First-principles data

| Formula | System | Theory | Remark | Result |
|---|---|---|---|---|
| aqueous conversion of [Zr(C2H5O2)(OH)(H2O)5]²⁺ (distorted capped octahedral, singlet, ligand bound by 1 alcohol O, protonated at alcohol O) to [Zr(C2H5O2)(OH)(H2O)6]²⁺ (dodecahedral, singlet, ligand bound by 1 alcohol O, protonated at alcohol O) | balanced by liquid water; ligand, in any protonation state: ethylene glycol | PBE0-D3(BJ)/SMD//B3LYP-D4 with no outer waters | not checked against measurements | standard Gibbs energy change at 25 °C 14.7 kJ/mol |
| the second transition state in the aqueous cleavage of the W-N bond of WO2(OH)-NHWO2OH (a cluster model of the oxidised surface of a nitride of W) by H3PO4 | 3 further explicit waters, etchant at 1 mol/L, a path on which the metal first binds the new group; at this point: W-O forms | ωB97M-V/SMD//B3LYP-D4 | - | W-N Wiberg bond order (bond to the leaving group) 0.47; intrinsic atomic orbital charge on the central W 2.06 e; intrinsic atomic orbital charge on the leaving N -0.94 e; W-O Wiberg bond order (forming bond) 0.07 |